Q: What does PBE give for Sr$_{3}$CaSi$_{8}$ in C222, #21 (remark: doubtful: it includes the strain energy of another functional's geometry)?
A: The energy of mixing from SrSi2 and CaSi2 in the I41/amd structure is 4.228 meV/atom.